Simulation summary

At the PET-OMat-S (machine-learned potential) level, Ba2CuAl in R3m shows a lowest zone-center optical phonon frequency (negative if imaginary) of 31.86 cm⁻¹.